With r2SCAN+D3(BJ), we obtain for a substitutional P impurity at the Sb site (5-fold site) in Sr₂Ir₄SnSb₃ (C222, no. 21) (1 in every 9 substituted) (remark: doubtful: it includes the strain energy of another functional's geometry) a substitution energy E_sub of -0.56 eV.